Computed values

rhombohedral HgPbSTe in R3m by PBE -> cell volume per atom 36.4 Å³/atom
monoclinic Ge<sub>3</sub>Pd<sub>4</sub>Si in Pm, at 20 GPa by r2SCAN -> cell volume per atom 14.2 Å³/atom
tetragonal Cu<sub>6</sub>NbSe<sub>8</sub>Ta in P-42m by PET-OMAD-S (machine-learned potential) -> cell volume per atom 21.8 Å³/atom
monoclinic HfSi<sub>8</sub>TaTi<sub>2</sub> in Pm, at 2 GPa by PBEsol -> cell volume per atom 14.4 Å³/atom